| Formula | Space group | Theory | Incompressibility [GPa] |
|---|---|---|---|
| Hf2V2C3 | R-3m | r²SCAN | 226 |
| W15MnB16 | C2 | r²SCAN | 346 |
| Sm2CuIn3 | P3m1 | r²SCAN | 67 |
| Ca8Y | I4/mmm | PBEsol | 19 |
| ordered Hf0.875Zr0.125O2 | P1 | r²SCAN+rVV10 | 227 |
| CoSb16Si15Te48 | R3 | r²SCAN+rVV10 | 25 |
| Ni3Zn | Pm-3m | r²SCAN+rVV10 | 201 |
| Lu8MnGe3O20 | P1 | r²SCAN | 97 |